Simulation summary

Task: estimate the r2SCAN meta-GGA result for AgAsPd2 (space group P4/mmm, #123).
Answer: density of states at the Fermi level 0.34 per eV per atom

Task: estimate the r2SCAN meta-GGA result for GaIn12Sn3 (space group P4/mmm, #123).
Answer: density of states at the Fermi level 0.45 per eV per atom

Task: estimate the r2SCAN meta-GGA result for Cu3Pd3Pt (space group R-3, #148).
Answer: density of states at the Fermi level 0.83 per eV per atom

Task: estimate the r2SCAN meta-GGA result for AlCu5 (space group P-62m, #189).
Answer: density of states at the Fermi level 0.27 per eV per atom

Q: What does r2SCAN meta-GGA give for TiMo7 (space group R-3m)?
A: The density of states at the Fermi level is 0.48 per eV per atom.

Task: estimate the r2SCAN meta-GGA result for Ag3Ca2Ga4Zn (space group P-4m2, #115).
Answer: density of states at the Fermi level 0.42 per eV per atom

Task: estimate the r2SCAN meta-GGA result for Au4CaMg2 (space group I4/mmm, #139).
Answer: density of states at the Fermi level 0.27 per eV per atom

Q: What does r2SCAN meta-GGA give for cobalt digermanide (space group Fm-3m, #225)?
A: The density of states at the Fermi level is 0.42 per eV per atom.

Q: What does r2SCAN meta-GGA give for La6SbSi2 (space group Immm, #71)?
A: The density of states at the Fermi level is 0.74 per eV per atom.

Task: estimate the r2SCAN meta-GGA result for Ag2Ga7Sr3 (space group R-3m, #166).
Answer: density of states at the Fermi level 0.36 per eV per atom

Task: estimate the r2SCAN meta-GGA result for La3Ni2Rh2Si4 (space group Immm, #71).
Answer: density of states at the Fermi level 0.65 per eV per atom

Task: estimate the r2SCAN meta-GGA result for BiLa2Rh4Sb3 (space group P-4m2, #115).
Answer: density of states at the Fermi level 0.55 per eV per atom